[RPBE] alpha-Ti (P63/mmc), point defect Ru_Ti (remark: the same calculation in PBEsol missed its lab check): lowest eigenvalue of the elastic dipole tensor (positive for lattice expansion) = -6.8 eV, median of the three elastic dipole tensor eigenvalues (positive when the crystal tends to expand) = -4.1 eV, largest principal value of the elastic dipole tensor (positive for lattice expansion) = 2.0 eV